Simulation summary

DD-PBE0 on r2SCAN geometries run on molybdenum interstitial in amorphous GeO₂, q = +3, midgap Fermi level, mean over the most stable site in each supercell (remark: not checked against measurements; a learned potential made the glass) finished: E_sol (ref. free Mo atom) = -5.08 eV